{"compound": "CaSrHf2O6", "space_group": "P4/mmm", "method": "DFT (PBEsol)", "crystallographic density Dx [g/cm^3]": 7.104, "mean nearest-neighbour distance [Å]": 2.203, "lattice parameter a [Å]": 4.079, "unit cell dimension c [Å]": 8.157, "mean distance between the calcium site and the 12 closest atoms [Å]": 2.870}
{"compound": "orthorhombic CdHgMg3Se5", "space_group": "Imm2", "method": "DFT (PBE)", "crystallographic density Dx [g/cm^3]": 4.600, "mean nearest-neighbour distance [Å]": 2.617, "lattice parameter a [Å]": 4.321, "cell parameter along the b axis [Å]": 4.321, "unit cell dimension c [Å]": 30.19, "mean distance between the magnesium site and the 4 closest atoms [Å]": 2.601}